DFT results

Within LAK on r2SCAN geometries, a Ga atom (bonded to 4 O; 3.65 Å from the defect) at an O vacancy holding one H (charge -1; as H on metal; the missing O was bonded to 2 In, 1 Ga and 1 Zn; nearest metals In at 1.9 Å, Ga at 1.9 Å, Zn at 2.0 Å, In at 2.7 Å and Ga at 3.6 Å) in amorphous InGaZnO4 (cooled at 270 K/ps) (remark: such values missed their lab check; a learned potential made the glass; it may ionize in a larger cell; metals trap two of the electrons, and in HSE06 such forms are almost never as stable as charge +1) is found to have a ⁷¹Ga quadrupolar coupling constant C_Q of -15.2 MHz.